crystal, symmetry, functional, refractive index at 589 nm (E ⊥ c), refractive index along the c axis at 589 nm
Na2Ba6Mn2Ta2O17, P-3m1, r2SCAN+U shifted to the HSE06 gap, 2.01, 2.06